At the PET-MAD-S 1.6 (machine-learned potential) level, Ga3AlAs2Bi2 (space group P3m1, trigonal) shows a Hill-averaged shear modulus GH of 30.40 GPa, an isotropic Young's modulus in the Voigt–Reuss–Hill (VRH) scheme of 76.38 GPa, a C11 of 94.91 GPa, a C12 of 36.18 GPa, a C13 of 23.34 GPa and a C33 of 114.5 GPa.
At the PET-MAD-S 1.6 (machine-learned potential) level, SrZrO3 (space group Pm-3m, cubic) (at 5 GPa) shows a Hill-averaged shear modulus GH of 100.9 GPa, an isotropic Young's modulus in the Voigt–Reuss–Hill (VRH) scheme of 255.4 GPa, a C11 of 378.2 GPa, a C12 of 82.46 GPa, a C44 of 77.84 GPa and a ν_VRH of 0.265. Experimentally, SrZrO3 (Pnma) at ambient pressure has a Poisson's ratio of 0.25. Experimentally, SrZrO3 (perovskite, Pnma) at ambient pressure has a Young's modulus of 170 GPa.
At the r²SCAN level, geikielite (MgTiO3) (space group R-3) shows a Hill-averaged shear modulus GH of 95.18 GPa, an isotropic Young's modulus in the Voigt–Reuss–Hill (VRH) scheme of 242.5 GPa, a C11 of 344.9 GPa, a C12 of 145.5 GPa and a C13 of 91.31 GPa.
At the PET-MAD-S 1.6 (machine-learned potential) level, HfW2MoN4 (space group P3m1, trigonal) shows a Hill-averaged shear modulus GH of 184.9 GPa, an isotropic Young's modulus in the Voigt–Reuss–Hill (VRH) scheme of 463.6 GPa, a C11 of 483.3 GPa, a C12 of 196.7 GPa, a C13 of 214.9 GPa and a C33 of 629.3 GPa.
At the MACE-MPA-0 (machine-learned potential) level, K3Re2OBr10 (space group I4/mmm) shows a Hill-averaged shear modulus GH of 5.80 GPa, an isotropic Young's modulus in the Voigt–Reuss–Hill (VRH) scheme of 15.27 GPa, a C11 of 21.47 GPa, a C12 of 8.97 GPa, a C13 of 11.30 GPa and a C33 of 19.38 GPa.
According to PET-OMat-S+D3(BJ) (machine-learned potential), InBPSb (space group R3m) has a Hill-averaged shear modulus GH of 42.38 GPa, an isotropic Young's modulus in the Voigt–Reuss–Hill (VRH) scheme of 106.2 GPa, a C11 of 130.1 GPa, a C12 of 36.48 GPa, a C13 of 36.41 GPa and a C33 of 171.6 GPa.
At the CHGNet 0.3.0 (machine-learned potential) level, rhodochrosite (MnCO3) shows a Hill-averaged shear modulus GH of 19.40 GPa, an isotropic Young's modulus in the Voigt–Reuss–Hill (VRH) scheme of 53.04 GPa, a ν_VRH of 0.367, a longitudinal wave speed cL in a polycrystal of 5.128 km s⁻¹, an isotropic aggregate VS of 2.348 km s⁻¹ and a Debye characteristic temperature from elastic data of 355.8 K.
According to SevenNet-0 (machine-learned potential), CdMg3S2Te2 (space group Cmm2, orthorhombic) has a Hill-averaged shear modulus GH of 13.67 GPa, an isotropic Young's modulus in the Voigt–Reuss–Hill (VRH) scheme of 36.89 GPa, a ν_VRH of 0.349, a longitudinal wave speed cL in a polycrystal of 4.028 km s⁻¹, an isotropic aggregate VS of 1.938 km s⁻¹ and a Debye characteristic temperature from elastic data of 211.7 K.